DFT results

Calculations on 6-atom Ag cluster on CH3-covered Si(111) with full coverage of one CH3 on each top-layer Si atom (lowest-energy geometry found, no chemical reaction with the support) with DFT-PBEsol (remark: the same calculation in r2SCAN+rVV10 missed its lab check; the program warned about an electronic state) yield a dissociation energy for loss of one atom as an isolated adatom of 2.45 eV.
With DFT-r2SCAN, we obtain for interstitial B in monoclinic HfO2 (space group P21/c) (net spin 1 μB at charge +2 and 0 μB at charge +1, in a metastable form at charge +2) (remark: one charge is never the lowest (negative U)) a generalized coordinate change ΔQ, charge states +2/+1 of 2.82 amu^½ Å and a peak atomic displacement for the +2/+1 charge-state pair of 0.18 Å.
Calculations on the N-vacancy pair (NO–VO) in sapphire (alumina) (charge +2, spin 1/2, about C1 symmetry, nucleus: O with 4 Al at 1.86 to 2.03 Å, 2.5 Å from the atom with the most spin) with DFT-HSE06 yield a ¹⁷O Fermi contact term of -10.2 MHz, an electron–nuclear dipolar coupling constant T for ¹⁷O (A∥ = A_iso + 2T) of -5.22 MHz, a ¹⁷O C_Q of 2.07 MHz, an electric field gradient asymmetry parameter of 0.28, a site spin magnetisation (Voronoi-cell integration) of 0.027 electrons and a s-projected spin magnetization within the atom's PAW sphere of 0.001 electrons.
Calculations on a Si dangling bond (backed by two Si and one Ge, a centre of the Pb family) near the interface of SiO2 on Si0.75Ge0.25(001) strained to Si (0.9 Å into the Si0.75Ge0.25 from interface 1, total charge 0, reaction: Si-H → bare Si + H in a nearby bond) with r2SCAN + harmonic transition-state theory (remark: one path at one site in one model; more than one step, with one saddle converged; only H's modes are counted; no tunnelling; the same calculation in HSE06 missed its lab check) yield a ratio of forward rate constants for H and D, k_f(H)/k_f(D), at 125 °C of 1.9 and a ratio of forward rate constants for H and D, k_f(H)/k_f(D), at 400 °C of 1.6.
Calculations on the C-H pair (C_N–H_i) in beta-silicon nitride (charge -1, spin 1/2, on the N site with 3 Si at a mean 1.74 Å, about Cs symmetry, nucleus: Si with 4 N at 1.70 to 1.73 Å, 3.12 Å from the atom with the most spin) with DFT-HSE06 (remark: this charge is never the stable one; the isotropic part lacks core polarization) yield a ²⁹Si principal hyperfine coupling constant (smallest in magnitude) of -119 MHz, a ²⁹Si principal hyperfine coupling constant (intermediate in magnitude) of -120 MHz and a largest-magnitude principal value of the ²⁹Si hyperfine tensor of -138 MHz.
With rev-vdW-DF2//r2SCAN+rVV10, we obtain for the reaction [C6H6N]* + Ru(PhEt)(Et-chd) → [C6H6N]Ru(PhEt)* + Et-chd (Ru(PhEt)(Et-chd) = (1-ethyl-1,4-cyclohexadiene)(ethylbenzene)ruthenium) at a full inhibitor layer of aniline (bound by aniline → C6H6N* + ½ H2; 1.9 per nm²), less one molecule per cell, on clean Ru(0001) surface (1.57 nm² supercell) (remark: not checked against measurements; a spectator ligand has slipped on or left its metal) a ΔE, separated reactants → adsorbed products of -1.60 eV.
With transition-state theory on r2SCAN-D4//PBE0-D3(BJ), we obtain for the gas-phase reaction Ta(NtBu)H(NEtMe)2 → Ta(NtBu)(NEtMe) + HNEtMe (remark: not checked against measurements; the saddle lies below the separated products) a log10 of the HPL rate constant k∞ in s⁻¹ at 200 °C of -18.3, a log10 of the HPL rate constant k∞ in s⁻¹ at 300 °C of -11.7 and a log10 of the HPL rate constant k∞ in s⁻¹ at 400 °C of -7.1.
Calculations on the reaction Ru(acac)3(g) + Al(CH3)3(g) → RuAl(s) + Hacac(g) + 3/2 CH3CCC(CH3)O(g) + CH3CHO(g) + 3/2 CO(g) + 1/2 H2(g) + 2 CH4(g) (Hacac: acetylacetone (enol), acac: acetylacetonate) with optB88-vdW//rev-vdW-DF2 (remark: this method missed its lab check, putting depositions too far uphill) yield a reaction energy (electronic) of 3.13 eV, a ΔG_rxn (200 °C, each gas at 1 bar) of -1.38 eV, a ΔG_rxn (300 °C, each gas at 1 bar) of -2.23 eV and a ΔG_rxn (400 °C, each gas at 1 bar) of -3.07 eV.
Calculations on an N vacancy near the interface of pseudomorphic Al0.25Ga0.75N on GaN(0001) (0.9 Å into the GaN from interface 2, the N face, (000-1), of GaN against Al0.25Ga0.75N, at a site bonded to 1 Al + 3 Ga) with HISS (remark: one site in one model; the same calculation in HSE06 missed its lab check) yield an effective correlation energy U_eff at charge state +2 of -0.16 eV, an effective correlation energy U_eff at charge state +1 of 2.81 eV and an effective correlation energy U_eff at charge state 0 of 0.16 eV.
Calculations on wurtzite ZnO with Mg on 33.3% of the cation sites (stress-free, one quasi-random Zn32Mg16O48 cell) with DFT-PBEsol (remark: not checked against measurements) yield an ε_⊥^S (static, E ⊥ c) of 7.99 and a κ_33 (static, fixed strain) of 9.02.
Calculations on NaCu4Sb2 (space group R-3m, no. 166) with DFT-r2SCAN yield a hexagonal lattice constant a of 4.239 Å and a cell dimension c referred to hexagonal axes of 25.424 Å.
Calculations on the gas-phase reaction Ir(EtCp)(cod) → Ir(cod) + EtCp (cod: 1,5-cyclooctadiene) with a collision-limit estimate on r2SCAN-D4//PBE0-D3(BJ) (remark: not checked against measurements) yield a log10 of an upper bound on the high-pressure rate constant in s⁻¹ at 200 °C of -28.0, a log10 of an upper bound on the high-pressure rate constant in s⁻¹ at 300 °C of -19.3 and a log10 of an upper bound on the high-pressure rate constant in s⁻¹ at 400 °C of -13.2.